- LiCrSSe (space group R3m), neutral Li self-interstitial (Li_{i}), 28-site supercell, all Δμ = 0 relative to the elemental phases: RPBE (remark: doubtful: it includes the strain energy of another functional's geometry) E_form 0.20 eV
- Sc5Si3 (space group P63/mcm), neutral Sc vacancy (V_{Sc}) (8-fold site), supercell size: 32 atoms, chemical potential limit: Sc-rich: PBE (remark: doubtful: it includes the strain energy of another functional's geometry) E_form 2.65 eV
- ScGe2SbTe5 (space group P3m1), neutral Te vacancy (next to 3 Ge and 3 Sc), 36-atom cell, from the pure elements: MACE-MPA-0 (machine-learned potential) (remark: doubtful: it includes the strain energy of another functional's geometry) E_form 2.55 eV
- titanium monoarsenide (space group P63/mmc), neutral As vacancy (V_{As}) (site 2 of 2), supercell size: 32 atoms, chemical potential limit: As-rich: PET-OMAD-S (machine-learned potential) E_form 3.46 eV
- HfZrC2 (space group Pmmn), neutral C vacancy (next to 2 Hf and 4 Zr), 32-atom cell, from the pure elements: LAK (remark: doubtful: it includes the strain energy of another functional's geometry) E_form 1.27 eV
- CdZnO2 (space group R3m), neutral O vacancy (V_{O}) (next to 1 Cd and 3 Zn), 28-site supercell, all Δμ = 0 relative to the elemental phases: PBEsol E_form 3.45 eV
- Al8C3Si3 (space group P-1), neutral Al vacancy (V_{Al}) (site 1 of 4), 28-site supercell, all Δμ = 0 relative to the elemental phases: PBEsol (remark: doubtful) E_form 0.56 eV
- Cd2ZnTe3 (space group P3m1), neutral Zn vacancy (V_{Zn}) (site 2 of 2), 36-site supercell, all Δμ = 0 relative to the elemental phases: SevenNet-0 (machine-learned potential) E_form 1.57 eV